With B3LYP-D4/C-PCM with no outer waters, we obtain for the [AsO3(C6H5O2)]²⁻ dianion in the aqueous phase (tetrahedral, singlet, ligand bound by 1 phenolic O, protonated at phenolic O; ligand, in any protonation state: catecholate) a d(As–O_phenolic) of 1.851 angstrom, a shortest As–O_oxo bond distance of 1.672 angstrom and a longest As–oxo bond length of 1.696 angstrom.